First-principles data

| crystal | case | method | remark | Co-C distance in the transition state (breaking bond) [Å] | magnitude of the transition state's imaginary frequency (rigid slab) [cm-1] | net Bader charge on the adsorbate in the transition state [e] | zero-point correction to the forward barrier [eV] |
|---|---|---|---|---|---|---|---|
| splitting of Co acetylacetonate, Co(acac)*, into Co* and acac* on Co/Si-terminated CoSi2(110) | acac: acetylacetonate | rev-vdW-DF2 | the barrier may be too low, as DFT didn't follow the whole path | 2.84 | 59 | -2.26 | 0.00 |